Simulation summary

crystal & case & functional & remark & local s spin magnetization inside the PAW sphere [electrons] & p spin population ρ$_{p}$ inside the atom's PAW sphere [electrons] \\
\hline
low-density amorphous InGaZnO$_{4}$ (4.75 g/cm³) & O atom (neighbours Ga at 1.82 Å (which has 3 O), Zn at 1.95 Å (4 O), In at 2.07 Å (4 O); 2.79 Å from the defect) at an O vacancy (charge +1; the missing O was bonded to 2 In and 1 Ga; nearest metals Ga at 1.7 Å, In at 2.3 Å, In at 2.3 Å, Ga at 3.3 Å and Zn at 3.3 Å) & HSE06 on r2SCAN geometries & a learned potential made the glass; this form is never the stable one in HSE06 & 0.009 & 0.037 \\